{"formula": "cubic CoSi2", "sg": "Fm-3m", "case": "randomly distributed substitutional Cu on Co sites, defect-to-lattice-site ratio 2.9:100, corresponding to 9% of the cobalt positions", "xc": "r2SCAN on PBEsol geometries", "rough share of the projected density of states at the Fermi level (on Co) [%]": 74, "rough share of the projected density of states at the Fermi level (on Si) [%]": 23, "rough share of the projected density of states at the Fermi level (on Cu) [%]": 3}
{"formula": "hydroxylated m-HfO2(-111) slab with 2.3 singly coordinated and 2.3 bridge-bonded OH groups per nm² of surface", "case": "C atom (in C9H23HfN3; bonded to 3 H and C; one of 3 alike) of the adsorbed product of the step O-Hf(NEtMe)3* + O → O-Hf(NEtMe)2(NMeCHMe)* + OH (earlier: Hf(NEtMe)4 binds at O-H and loses NEtMe as HNEtMe), surface concentration Γ = 0.76 nm⁻²", "xc": "r2SCAN ΔSCF on r2SCAN+rVV10 geometries", "remark": "its lab check passed, but had no case like this; the product may have lower forms", "core-level C 1s binding energy (from the vacuum level of the adsorbate-free surface, calibrated to one measured line) [eV]": 289.77}
{"formula": "distorted cubic TaN(100) without adsorbates", "case": "C atom (bonded to N and 5 Ta of the surface) of reacted CF (split into C (on N and Ta) and F (on Ta)), surface concentration Γ = 0.65 nm⁻²", "xc": "PBEsol ΔSCF on r2SCAN+rVV10 geometries", "remark": "its lab check passed, but had no case like this; the thin slab distorts; the surface is metastable, as it has a lower form; the slab is probably too thin, so it may be 0.4 eV off; other products may be lower", "core-level C 1s binding energy (from the Fermi level, calibrated to one measured line) [eV]": 284.40}
{"formula": "hydroxylated wurtzite ZnO(0001) with a bridging OH density of 5.6 × 10¹⁴ cm⁻²", "case": "surface Zn atom (bonded to 4 O; 1.3 Å below the adsorbate-free surface's top heavy atom; one of 4 alike) beside intact adsorbed HfCp(NMe2)3, surface concentration Γ = 0.92 nm⁻²", "xc": "r2SCAN ΔSCF on r2SCAN+rVV10 geometries", "remark": "its lab check passed, but had no case like this; the slab has an unscreened polarization field; partly dissociated, with a bond stretched by over 18%; the slab's own field lowers the top's lines by roughly 0.2 eV against the substrate's; its calibration, in a metal, may not carry over; a bond of the surface opens; less sure, as electrons probably drifted into a level that the hole pulls down", "core-level Zn 2p3/2 binding energy (from the vacuum level of the adsorbate-free surface, calibrated to one measured line) [eV]": 1024.56}
{"formula": "β-Ga2O3", "case": "technetium substituting for gallium, charge +1, spin 3/2, on the Ga site with 6 O at a mean 2.00 Å, about Cs symmetry, nucleus: Ga with 4 O at 1.82 to 1.89 Å, 3.45 Å from the atom with the most spin, mean of 2 alike", "xc": "r2SCAN on HSE06 geometries", "quadrupole coupling eQVzz/h of ⁶⁹Ga [MHz]": 20.2, "net spin on the atom (in its Voronoi cell) [electrons]": 0.004}
{"formula": "gaseous InC7H16N in the saturated vapor over solid In2(C5H10N)2(Me)4 (C5H10N has SMILES [NH-]C1CCCC1)", "case": "molecular crystal, space group P21, hypothetical packing copied from the Al analogue", "xc": "r2SCAN+rVV10//rev-vdW-DF2", "remark": "the same calculation in rev-vdW-DF2 missed its lab check on differences between like compounds; melting and decomposition are ignored; the real compound may be bridged, and far less volatile", "mole fraction (at the temperature where the vapor pressure is 1 Torr)": 3e-07}
{"formula": "3C-GaP", "case": "defect pair of the H interstitial and a Te-on-P substitution (H_i–Te_P), charge +1, spin 1/2, about Cs symmetry, nucleus: Te with 4 Ga at 2.62 to 2.66 Å and 1 H at 2.64 Å, part of the defect, 5.98 Å from the atom with the most spin", "xc": "r2SCAN on HSE06 geometries", "remark": "this charge is never the stable one; the isotropic part lacks core polarization; in a test radical the isotropic part was over 25% off the all-electron value", "isotropic ¹²⁵Te hyperfine coupling a [MHz]": -3.85, "axial ¹²⁵Te hyperfine coupling b (A∥ = a + 2b) [MHz]": -6.50}
{"formula": "alpha-Al2O3", "case": "Pt interstitial (Pt_i), total spin moment of 1 μB in the -1 charge state and 0 μB in the -2 charge state, with a metastable structure in the -2 charge state", "xc": "r2SCAN", "remark": "one charge is never the lowest (negative U); such values missed their lab check", "relaxation energy (charge -1, from the geometry of charge -2) [eV]": 1.35, "Huang Rhys factor (charge -1, from the geometry of charge -2)": 39, "effective phonon energy (charge -1, along the -1/-2 configuration coordinate) [meV]": 27, "relaxation energy (charge -2, from the geometry of charge -1) [eV]": 1.55, "Huang Rhys factor (charge -2, from the geometry of charge -1)": 30, "effective phonon energy (charge -2, along the -1/-2 configuration coordinate) [meV]": 43}
{"formula": "IrAl", "sg": "Pm-3m", "case": "He migration by the interstitial mechanism, at the highest saddle for diffusion in three dimensions, He next to 2 Al and 2 Ir", "xc": "r2SCAN", "remark": "the real crystal is probably full of vacancies, unlike this ideal one", "shortest He-Al distance [Å]": 1.79, "shortest He-Ir distance [Å]": 2.00, "distance of He from the nearest ideal Al site [Å]": 1.56, "length of He's hop [Å]": 1.93}
{"formula": "an N vacancy near the interface of pseudomorphic Al0.5Ga0.5N on GaN(0001)", "case": "4.2 Å into the GaN from interface 1, the Ga face, (0001), of GaN against Al0.5Ga0.5N, at a site bonded to 4 Ga", "xc": "r2SCAN", "remark": "one site in one model; the same calculation in HSE06 missed its lab check", "effective correlation energy U (charge +2) [eV]": -0.04, "effective correlation energy U (charge +1) [eV]": 2.55, "effective correlation energy U (charge 0) [eV]": 0.15}
{"formula": "tetragonal P42/nmc phase of Hf0.5Zr0.5O2 with La (12.5% of cation sites) and Ti (6.25% of cation sites), charge-balanced by vacancies on 3.12% of the O sublattice", "case": "zero external stress, random alloy modelled by one Hf13Zr13La4Ti2O62 SQS", "xc": "HSE06", "remark": "not checked against measurements; the tetragonal cell is distorted, and is tetragonal only on average", "calculated band gap (counting any defect levels) [eV]": 4.98}
{"formula": "CH3C(C)C(C)CH3* → CH3C(C)C(C)CH2* + H* on Al/Ru-terminated RuAl(110)", "xc": "harmonic transition-state theory on r2SCAN+rVV10//rev-vdW-DF2", "remark": "the same calculation in rev-vdW-DF2 missed its lab check on barriers; the slab's lower magnetic state isn't used", "log10 of the forward rate constant in s⁻¹ (200 °C)": 4.4, "log10 of the forward rate constant in s⁻¹ (300 °C)": 5.7, "log10 of the forward rate constant in s⁻¹ (400 °C)": 6.7, "log10 of the backward rate constant in s⁻¹ (300 °C, per site at unit coverages)": 5.6}
{"formula": "a 3-atom Nb cluster on bare GaN(10-10)", "case": "lowest form found, unreacted with the surface", "xc": "PBEsol", "remark": "the same calculation in r2SCAN+rVV10 missed its lab check; the flat form isn't level", "energy per atom relative to the bulk metal [eV]": 1.82}
{"formula": "bilayer of a-HfO2 on top of a-In2O3", "case": "In atom (bonded to 6 O at 2.12 to 2.23 Å; 3.8 Å from the defect's centre; 2.1 Å into the amorphous In2O3 from the interface) at an In vacancy with added 3 H (charge 0; 3.4 Å into the amorphous In2O3 from the interface) in a stack", "xc": "r2SCAN ΔSCF on HSE06 geometries", "remark": "atoms' shifts narrowly missed their lab check; one small model of the interface; includes a wider rearrangement of the stack", "core-level In 3d binding-energy shift (relative to the mean line inside the amorphous In2O3 without the defect) [eV]": -0.25}
{"formula": "CoF2(110) facet", "case": "reaction Co* + 2 F* + 2 Al(CH3)3(g) → Co vacancy + Co(CH3)2(g) + 2 AlF(CH3)2(g) at a top Co atom (originally bonded to 5 F), in-plane supercell area: 1.25 nm2", "xc": "rev-vdW-DF2//r2SCAN+rVV10", "remark": "r2SCAN+rVV10 missed its lab check on which materials etch; its electronic state is in doubt", "overall reaction energy per atom removed [eV]": 1.93}
{"formula": "adsorbate-free Ir(111)", "case": "C atom (in C4H12N2Si; bonded to 3 H and N; one of 4 alike) of reacted SiH2(NMe2)2 (split into C4H12N2Si (on Ir) and 2 × H (on Ir)), surface concentration Γ = 0.98 nm⁻²", "xc": "PBEsol ΔSCF on r2SCAN+rVV10 geometries", "remark": "its lab check passed, but had no case like this; other products may be lower; the hole is probably overscreened in this small cell; a charge-transfer final state, so the main line may lie higher", "core-level C 1s binding energy (from the Fermi level, calibrated to one measured line) [eV]": 285.64}
{"formula": "InAl3P4", "sg": "P-43m", "case": "H on P's site, an ordered alloy, in the growth that favours it most, with chemical potentials relative to the elements of -0.71 eV for H and -0.76 eV for P", "xc": "r2SCAN with HSE06 band edges", "remark": "the defect may not keep this charge in a larger cell; an unsure finite-size correction; not checked against measurements", "formation energy with Fermi level at valence band top (charge -3) [eV]": 10.93}
{"formula": "Cr-doped rocksalt GaN with 4.17% of the cation sites substituted", "case": "zero external stress, random alloy modelled by one Ga46Cr2N48 SQS", "xc": "LDA", "remark": "not checked against measurements", "lattice constant a [Å]": 4.180}
{"formula": "a-InGaO (In:Ga = 1:1)", "case": "O atom (bonded to 2 In and 1 Ga; 3.30 Å from the defect) at an O vacancy with one H 3.2 Å away (charge -1; as H on metal; the missing O was bonded to 1 In and 2 Ga; the metals nearest to the vacant site are In at 1.7 Å, Ga at 1.7 Å, Ga at 2.2 Å, Ga at 2.6 Å and Ga at 3.5 Å)", "xc": "r2SCAN", "remark": "such values missed their lab check; a learned potential made the glass; metals trap two of the electrons, and in HSE06 such forms are almost never as stable as charge +1; includes a lasting rearrangement of the glass", "quadrupole coupling C_Q of ¹⁷O [MHz]": 3.82, "field-gradient asymmetry η": 0.49}
{"formula": "Si dangling bond with N_3 back-bonding and an added H, near the Si3N4/GaN interface on the polar faces", "case": "5.1 Å inside the a-Si3N4 layer, measured from interface 2 with the N-face (000-1) of GaN", "xc": "HSE06", "remark": "one site in one model; a lower structure may be missing; not checked against measurements", "binding energy (positive if bound) relative to interstitial H 1.8 Å into the amorphous Si3N4 (Fermi level at mid-gap of GaN) [eV]": -0.21, "binding energy (positive if bound) relative to interstitial H 1.8 Å into the amorphous Si3N4 (Fermi level at the CBM of GaN) [eV]": 1.10}
{"formula": "MFM capacitor at V = 0 (film: Pca21 Hf0.5Zr0.5O2 (001), both electrodes: TiN (111) with Ti termination)", "case": "8 cation planes thick, ordered alloy, rock-salt TiN strained to fit the film, abrupt single-domain model, polarization counted from cubic fluorite, with 1/6 O removed for each outermost cation at its top interface", "xc": "RPBE on r2SCAN+rVV10 geometries", "remark": "not checked against measurements; a band edge is near the Fermi level in r2SCAN+rVV10, so carriers may spill into the film; electrons in the film probably pin an interface's barrier", "difference between the polarities in the two interfaces' mean electron barrier (polarized up minus down) [eV]": -0.06}
{"formula": "SiCl4 on Si-terminated NbSi2(10-12) with 6.5 Br atoms per nm² preadsorbed", "case": "periodic surface cell of 1.53 square nanometres", "xc": "rev-vdW-DF2", "remark": "the surface itself rearranges", "net Bader charge on the adsorbate [e]": -0.01, "work function change on adsorption [eV]": -0.06, "highest harmonic wavenumber of the adsorbate [cm-1]": 595}
{"formula": "reaction NiO(iPr-dad)* → Ni(iPr-dad)* + O* on Ni(111)", "case": "iPr-dad: 1,4-diisopropyl-1,4-diazabutadiene", "xc": "rev-vdW-DF2", "remark": "the saddle has no imaginary mode on a rigid slab", "Ni-O distance in the transition state (breaking bond) [Å]": 2.42, "net Bader charge on the adsorbate in the transition state [e]": -0.80, "zero-point correction to the forward barrier [eV]": -0.02}
{"formula": "monoclinic ZrO2", "sg": "P21/c", "case": "Ca on Zr's site next to Ta on Zr's site, charge -2, spin 1/2, about C1 symmetry, nucleus: Zr with 7 O at 2.07 to 2.27 Å, 3.46 Å from the atom with the most spin", "xc": "r2SCAN on HSE06 geometries", "remark": "hardly checked against measurements for such a metal; the isotropic part is numerically unsure by about 3 MHz; the isotropic part lacks core polarization; in a test radical the isotropic part was over 25% off the all-electron value", "isotropic ⁹¹Zr hyperfine coupling a [MHz]": -4.21}